A surface Hf atom (bonded to 2 O and 5 F; 1.9 Å below the adsorbate-free surface's top heavy atom) beside intact adsorbed HfCl4 on amorphous HfO2 with 6.7 F per nm² (coverage 0.84 per nm²) was studied in r²SCAN ΔSCF on r²SCAN+rVV10 geometries (remark: its lab check passed, but had no case like this; one small patch, and a learned potential made the glass; the surface is metastable, as it has a lower form; its calibration, in a metal, may not carry over; a bond of the surface opens; less sure for a transition metal in a compound), where its Hf 4f7/2 core-level binding energy (CLBE, from the surface's pre-adsorption vacuum level, aligned to one measured peak) equals 23.51 eV.